TiMnPtAl (F-43m) / mTASK / theoretical largest spacing between adjacent energy levels near the Fermi level 0.639 eV / theoretical electronic gap between occupied and empty levels 0.639 eV